With PBEsol, we obtain for Mg substituting for Cu in chalcopyrite CuGaSe2 (I-42d) (under -1.6% of biaxial strain in the (001) plane, 1 in 8) a lattice constant a of 5.486 angstrom, a cell parameter along the c axis of 11.61 angstrom, a ⟨d⟩ from the doped site to its 4 NNs of 2.536 angstrom and a relative change in mean atomic volume of 2.174 %.
With MACE-MPA-0 (machine-learned potential), we obtain for InGaO$_3$ (R32, #155) an E$_{form}$ of -1.82 eV per atom.
With r²SCAN, we obtain for the (100) LiC surface (Immm, #71) (d$_{slab}$ = 5.4 Å) a calculated smallest direct gap of 3.832 eV.
Calculations on a sheet of CdMnBr2Cl2 with WC (remark: doubtful) yield an effective mass of electrons of 1.06 mₑ.